Calculated properties

When the reaction S-S + CH3OH → S-OCH3 + H-S of one molecule with one S-S bond in GeS2 with an amorphous structure (at one 2.06 Å bond picked as typical, with the attacked S bonded to 1 S and 1 Ge, and the leaving S to 2 S at an angle of 107° to the bond) is calculated with r2SCAN+rVV10 (remark: a learned potential made the glass), the zero-point correction to the energy of the molecule beside the bond before it reacts (relative to the free gas and the empty glass) is 0.04 eV, the zero-point correction to the transition-state energy (relative to the free gas and the empty glass) is -0.10 eV and the zero-point correction to the reaction energy (from the free gas and the empty glass) is -0.03 eV.
We ran DFT (PBEsol) on the band of the antisymmetric Si-H stretch of SiH3 bonded to Si (one mode per cell) at the reacting site after the step Si2H6(g) → Si2H5* + H* (at two bonded surface atoms (bare Si and bare Ge)) on otherwise H-passivated (110) surface of Si (1.3 nm² cell) (remark: the product may have lower forms) and found that its mean length of the stretching bonds is 1.498 Å.
When AlI* → Al* + I* bond scission on Al/Co-terminated CoAl (110) pre-covered with 6.6 O nm⁻² (0.91 nm² cell) is calculated with harmonic transition-state theory on RPBE//rev-vdW-DF2, the log10 of the forward rate constant in s⁻¹ (200 °C) is 2.0, the log10 of the forward rate constant in s⁻¹ (300 °C) is 3.8, the log10 of the forward rate constant in s⁻¹ (400 °C) is 5.1 and the log10 of the backward rate constant in s⁻¹ (300 °C, per site at unit coverages) is 9.4.
We ran DFT (r2SCAN) on the Fe-F pair (FeGa–FO) in β-Ga2O3 (in its lowest form at each charge) (remark: the supercell may bias an open shell's anisotropy; not checked against measurements) and found that its slope of the formation energy with tensile biaxial strain in the (001) plane (charge 0) is -94 meV/% and its slope of the formation energy with tensile strain under uniaxial stress along [100] (charge 0) is -7 meV/%.
When amorphous Y2Si2O7 with one added Mo atom (charge 0, mean over cells' lowest sites) is calculated with DD-PBE0 on r2SCAN geometries (remark: not checked against measurements; a learned potential made the glass), the solution energy (against a free Mo atom) is -1.19 eV.
We ran r2SCAN-D4//ωB97X-D3(BJ) on the reactant complex of the gas-phase ligand exchange Nb((CH3)3CN)(N(CH3)2)3 + Zn(C2H5)2 → Nb((CH3)3CN)(N(CH3)2)2(C2H5) + Zn(N(CH3)2)(C2H5) (singlet) (remark: not checked against measurements) and found that its enthalpy at 298 K relative to the separated reactants is -47.9 kJ/mol.
When loss of CH3CH(CH2)CH3 from adsorbed Al(CH3CH(CH2)CH3)Br2, giving AlBr2* + CH3CH(CH2)CH3* on Al-terminated D023-ZrAl3(110) is calculated with r2SCAN+rVV10//rev-vdW-DF2 (remark: the same calculation in rev-vdW-DF2 missed its lab check), the activation barrier from the adsorbed reactant is 0.38 eV and the energy of the transition state relative to the gas-phase reactant is -1.89 eV.
When gaseous SiF2(OH)2 (name: difluorodihydroxysilane) is calculated with binary-encounter-Bethe (BEB) theory on G0W0 levels//ωB97X-D3(BJ) (remark: this method missed its lab check), the peak total electron-impact ionization cross section is 8.24 Å².
When a Si atom (bonded to 3 Si at 2.37 to 2.45 Å; 3.2 Å from the defect's centre; 0.8 Å into the Si from the interface) at an O vacancy with added F (charge -1; 2.1 Å into the amorphous Si4O5N2 from the interface) in a stack of Si4O5N2 on Si(001) is calculated with PBEsol ΔSCF on HSE06 geometries (remark: atoms' shifts narrowly missed their lab check; one small model of the interface; the frozen core made Si's shifts 12% too large in test molecules), the core-level Si 2p binding-energy shift (relative to the mean line inside the Si without the defect) is -1.12 eV, the initial-state part of the Si 2p shift (relative to the mean line inside the Si without the defect) is -1.05 eV and the final-state (screening) part of the Si 2p shift (relative to the mean line inside the Si without the defect) is -0.07 eV.
When an O atom (neighbours Zn at 1.96 Å (which has 3 O), Ga at 1.97 Å (5 O), In at 2.26 Å (6 O), In at 2.28 Å (5 O)) in amorphous In-Ga-Zn oxide (In:Ga:Zn = 3:1:1) (defect-free, quenched sample 8, 1 eV broadening, energy scale calibrated to ZnO's measured peak) is calculated with r2SCAN with half a core hole (remark: not checked against measurements; a learned potential made the glass), the peak cross-section of the O K-edge absorption (1st of 3 peaks) is 1.28 Mb, the peak cross-section of the O K-edge absorption (2nd of 3 peaks) is 0.97 Mb and the peak cross-section of the O K-edge absorption (3rd of 3 peaks) is 0.45 Mb.
When Cl replacing O (ClO) in cuprite Cu2O (net spin 1 μB at charge 0 and 0 μB at charge -1, in a metastable form at charge 0) is calculated with DD-r2SCAN (remark: it has rearranged away from the named sites; one charge is never the lowest (negative U)), the mass-weighted displacement ΔQ between the charge states (0/-1) is 7.80 amu^½ Å and the largest displacement of an atom between the charge states (0/-1) is 0.53 Å.
When an O atom (neighbours Ga at 1.90 Å (which has 4 O), Zn at 1.99 Å (5 O), Ga at 2.00 Å (3 O); 2.53 Å from the defect) at an O vacancy (charge 0; the missing O was bonded to 3 Ga; nearest metals Ga at 2.2 Å, Ga at 2.3 Å, Ga at 2.3 Å, Zn at 2.8 Å and Ga at 3.1 Å) in amorphous multicomponent oxide with In, Ga and Zn cations in a mole ratio of 1:4:1 is calculated with LAK with a full core hole on r2SCAN geometries (remark: such values missed their lab check; a learned potential made the glass; includes a lasting rearrangement of the glass), the shift of the onset of the O K-edge absorption (relative to the same atom without the defect) is -1.14 eV and the shift of the centroid of the O K-edge absorption (relative to the same atom without the defect) is -0.32 eV.